First-principles data

Cr₃Fe₃Si₂P (P6̄2m) by r2SCAN meta-GGA → K0 157 GPa
magnesium vanadium oxide MgV₃O₈ (P2₁/c) by r2SCAN+U → K0 104 GPa